wurtzite gallium nitride in #186, N_Ga, charge +1, spin 1/2, about C3v symmetry, nucleus: Ga with 4 N at 1.95 to 1.97 Å, 5.57 Å from the atom with the most spin by DD-PBE0 on HSE06 geometries (remark: the isotropic part lacks core polarization) => isotropic ⁶⁹Ga hyperfine coupling a -3.38 MHz, axial ⁶⁹Ga hyperfine coupling b (A∥ = a + 2b) 0.21 MHz